## ReV<sub>3</sub> in Fm-3m
LAK results
average volume per atom: 14 Å^3/atom

## CdMgS<sub>2</sub> in R3m
PBEsol on HSE06 bands+SOC results
remark: doubtful
in-plane (ab) hole mobility at 300 K: 26.36 cm²/Vs
hole mobility along the c axis at 300 K: 5.732 cm²/Vs
mean μ<sub>p</sub> within the strained plane at T = 300 K: 26.36 cm²/Vs
component of the hole mobility tensor normal to the strained plane at 300 K: 5.732 cm²/Vs